DFT results

formula & case & theory & remark & isotropic ¹⁷O hyperfine coupling [MHz] & principal ¹⁷O hyperfine value (smallest in size) [MHz] & principal ¹⁷O hyperfine value (middle in size) [MHz] & principal ¹⁷O hyperfine value (largest in size) [MHz] \\
\hline
amorphous InGaZnO4 of low density (5.53 g/cm³) & O atom (neighbours Zn at 1.95 Å (which has 3 O), Zn at 2.06 Å (4 O), In at 2.14 Å (6 O), In at 2.14 Å (5 O); 2.73 Å from the defect) at an O vacancy (charge +1; the missing O was bonded to 2 In, 1 Ga and 1 Zn; nearest metals Ga at 1.7 Å, Zn at 2.0 Å, In at 2.5 Å, In at 2.9 Å and Ga at 3.2 Å) & r²SCAN & not checked against measurements; a learned potential made the glass; this form is never the stable one in HSE06 & -55.2 & -45.7 & -46.2 & -73.7 \\